Simulation summary

We ran r2SCAN+rVV10 on ethylenediamine adsorbed on α-cristobalite SiO2(101) with 4.9 single silanols per nm² (undissociated, 0.61 molecules/nm²) (remark: this method missed its lab check) and found that its adsorption energy (negative if bound) is -1.16 eV.
When an atom of nitrogen adsorbed on NH2- and H-functionalized Si(100)-2×1 (one of each on every dimer, NH2 groups aligned on the same side of the row) (surface concentration 0.85E14 cm-2) is calculated with rev-vdW-DF2//r2SCAN+rVV10 (remark: not checked against measurements; the gap nearly closes, so it's sensitive to the cell and method; a bond of the surface opens), the adsorption energy (negative if bound) is -5.30 eV and the adsorption energy (against half a free N2 molecule) is -0.14 eV.
When GeCl4 adsorbed on hydroxylated α-Al2O3(0001), with 15.3 bridging OH per nm² (coverage 0.73 per nm², intact) is calculated with RPBE-D3//r2SCAN+rVV10 (remark: not checked against measurements), the adsorption energy (negative if bound) is -0.52 eV.
When GaMe3 adsorbed on amorphous HfO2 with 6.7 OH per nm² (undissociated, 0.84 molecules/nm²) is calculated with RPA@PBEsol//r2SCAN+rVV10 (remark: not checked against measurements; one small patch, and a learned potential made the glass), the adsorption energy (negative if bound) is -0.95 eV.